DFT results

Compound  Space group  Case  Method  Remark  Calculated band gap [eV]
Ga₂AlAs₂Sb  Imm2, orthorhombic  -  PBE  -  0.24
SnS₂  -  freestanding sheet  PBE+D3(BJ)  -  1.52
Ga₂AlBN₂As₂  Pm, monoclinic  1/1 SL  HSE06  -  0.00
PdIrCo₄Pt₂  P2/m, monoclinic  1/1 SL  PBEsol  -  0.00
Mn₆Zn₂CN  P4/mmm, tetragonal  -  LDA  -  0.00
InGaSe₂  -  freestanding sheet, bilayer, 180° twist, Se on top of In  PBE+D3(BJ)  -  1.05
ScInAlGaO₆  R3, rhombohedral  1/1 SL  PBEsol  -  3.04
ZrTe₂  -  freestanding sheet, 2L, parallel, top-layer Te over bottom-layer Zr  LDA  -  0.00
BaSrW2O6  P4/mmm  -  r2SCAN  -  0.00
Hf₂GeSiO₈  I4̄, tetragonal  -  RPBE  -  4.80
Si₂TeS₃  C2, monoclinic  -  LDA  -  2.04
La2Te2BrCl  Pmc21  1 + 1 superlattice  PBEsol  -  0.60
YAl₂Ge₂  P3̄m1, trigonal  -  PBE  -  0.00
Zn₂GeSe₂S₂  Fmm2, orthorhombic  3/3 SL  LDA  -  1.49
In₂Ga₂Sb₃P  Cmm2, orthorhombic  1/1 SL  r2SCAN  doubtful: the gap is so narrow that the bands may be crossed or inverted  0.02
Al₂Ga₂SbAs₃  R3m, rhombohedral  -  PBE  -  0.00